Calculated properties

Task: estimate the r2SCAN meta-GGA result for FrReF6 in No. 166.
Answer: formation energy -2.63 eV per atom

Q: What does r²SCAN+U+rVV10 give for HgMnF2 in No. 166?
A: The interband onset is 1.30 eV, the sunlight absorbed by an opaque piece is 67 %, the daylight through a 10 nm film is 46 %, the width of hyperbolic range is 0.00 eV and the mean interband ε2 from 800 to 2500 nm is 2.3.